Computed values

A Ga atom (with a share of the trapped electrons; neighbours O at 1.96, 1.96 and 1.99 Å; nearest metal Zn at 2.32 Å; 2.84 Å from the defect) at interstitial H (charge -1; as a hydroxyl; nearest metals In at 2.6 Å, Ga at 2.8 Å, In at 2.9 Å, Ga at 3.0 Å and In at 3.1 Å) in amorphous indium gallium zinc oxide with an atomic ratio of In:Ga:Zn = 2:3:1 was studied in LAK on r2SCAN geometries (remark: such values missed their lab check; a learned potential made the glass; metals trap two of the electrons, and in HSE06 such forms are almost never as stable as charge +1; includes a lasting rearrangement of the glass), where its ⁷¹Ga C_Q equals -32.8 MHz and its EFG tensor asymmetry equals 0.50. Within HSE06 on r2SCAN geometries, a Ga atom (bonded to 4 O; 3.16 Å from the defect) at interstitial H (charge -1; as a hydroxyl; nearest metals Ga at 2.4 Å, Ga at 2.5 Å, Ga at 2.9 Å, Ga at 3.0 Å and Ga at 3.2 Å) in amorphous gallium-zinc oxide (5:1 Ga:Zn) (remark: such values missed their lab check; a learned potential made the glass; metals trap two of the electrons; includes a lasting rearrangement of the glass) is found to have a ⁷¹Ga C_Q of 9.3 MHz. A Ga atom (bonded to 4 O; 3.08 Å from the defect) at an O vacancy (charge +2; the missing O was bonded to 4 Ga; nearest metals Ga at 2.1 Å, Ga at 2.3 Å, Ga at 2.4 Å, Ga at 2.7 Å and Ga at 3.1 Å) in amorphous indium-gallium oxide (1:5 In:Ga) was studied in LAK on r2SCAN geometries (remark: such values missed their lab check; a learned potential made the glass; includes a lasting rearrangement of the glass), where its ⁷¹Ga C_Q equals 17.0 MHz. Within HSE06 on r2SCAN geometries, a Ga atom (bonded to 5 O; 3.41 Å from the defect) at an O vacancy holding one H (charge +1; as H on metal; the missing O was bonded to 1 In and 3 Ga; nearest metals Ga at 1.9 Å, Ga at 1.9 Å, Ga at 2.2 Å, In at 2.3 Å and Ga at 3.4 Å) in amorphous In-Ga oxide (In:Ga = 1:2) (remark: such values missed their lab check; a learned potential made the glass) is found to have a ⁷¹Ga C_Q of -19.5 MHz. Within LAK on r2SCAN geometries, a Ga atom (bonded to 4 O; 3.90 Å from the defect) at an O vacancy with one H 3.7 Å away (charge -1; as H on metal; the missing O was bonded to 1 In and 2 Zn; the metals nearest to the vacant site are In at 1.7 Å, Zn at 1.8 Å, Zn at 1.9 Å, Zn at 2.5 Å and Zn at 3.2 Å) in amorphous InGaZnO4 of low density (5.24 g/cm³) (remark: such values missed their lab check; a learned potential made the glass; metals trap two of the electrons, and in HSE06 such forms are almost never as stable as charge +1; the sign means little, as η is near 1) is found to have a ⁷¹Ga C_Q of 15.2 MHz. Within HSE06 on r2SCAN geometries, a Ga atom (bonded to 4 O; 2.39 Å from the defect) at interstitial H (charge +1; as a hydroxyl; nearest metals Ga at 2.4 Å, Ga at 2.5 Å, Ga at 2.5 Å, Ga at 2.6 Å and Ga at 3.0 Å) in Ga2O3 with an amorphous structure (remark: such values missed their lab check; a learned potential made the glass) is found to have a ⁷¹Ga C_Q of 23.7 MHz. A Ga atom (bonded to 4 O; 2.73 Å from the defect) at an O vacancy (charge +2; the missing O was bonded to 2 Ga and 1 Zn; nearest metals Ga at 1.7 Å, Ga at 2.0 Å, Zn at 2.3 Å, Ga at 2.6 Å and Ga at 2.7 Å) in amorphous Ga-Zn oxide (Ga:Zn = 1:1) was studied in LAK on r2SCAN geometries (remark: such values missed their lab check; a learned potential made the glass), where its ⁷¹Ga C_Q equals -19.8 MHz.